First-principles data

According to HISS + transition-state theory with r²SCAN prefactors, O vacancy in low-density a-InGaZnO₄ (density 5.24 g/cm³) (168-atom sample no. 1) (remark: a learned potential made the glass; not checked against measurements; corrected for the glass's own relaxation) has an E_a from an Arrhenius fit of the defect diffusivity over 100–400 °C, charge state +2 of 1.55 eV and a log10 D_0 (cm²/s), q = +2, 100–400 °C of -1.8.